trigonal HgSnS (space group P3m1, #156), (11-20) face, film thickness 3.9 Å by HSE06 → ionization potential 5.4 eV
CuGeO<sub>3</sub>, neutral Cu vacancy (V<sub>Cu</sub>) in a sheet, 30-site supercell by HSE12 (remark: not the ground state) → ionization potential 8.3 eV
RbPtO6I (space group P312), (11-20) surface, 7.8 Å film by PBEsol → ionization potential 6.1 eV
monoclinic Cd<sub>2</sub>Hg<sub>3</sub>STe<sub>4</sub> (space group Cm, #8), (010) face, film thickness 6.8 Å by r2SCAN+D4 → ionization potential 5.4 eV
monoclinic Pb<sub>4</sub>SnSe<sub>2</sub>Te<sub>3</sub> (space group Cm, #8), (010) face, film thickness 6.7 Å by r2SCAN+rVV10 → ionization potential 4.7 eV
cubic MgCuP (space group F-43m, #216), (110) face, film thickness 8.2 Å by N12-SX → ionization potential 3.8 eV
rhombohedral SrTl<sub>2</sub>O<sub>2</sub> (space group R-3m, #166), freestanding sheet, 3 ML by r2SCAN+D4 → ionization potential 5.1 eV
monoclinic Mg<sub>2</sub>GeSiO<sub>6</sub> (space group P2<sub>1</sub>/c, #14), (010) face, film thickness 5.0 Å by PBEsol+D3(BJ) → ionization potential 5.9 eV